formula, space group, method, result
lanthanum silver silicide (LaAgSi), P-6m2, r2SCAN meta-GGA, net magnetization 0.00 μB/atom
Hf2TiRe, Fm-3m, r²SCAN+rVV10, "maximum local moment m_max 1.31 μ_B; magnetic polarization J 0.35 T; magnitude of the spin polarization at the Fermi level 43 %; lowest energy among non-FM spin configurations, referenced to FM 93 meV per magnetic atom"